Calculated properties

When hexagonal InPd (No. 194) (on the lattice of InCu) is calculated with optB88-vdW, the DOS within ~0.2 eV of E_F is 0.346 states/eV per atom and the mean Fermi speed is 9.108 10⁵ m/s.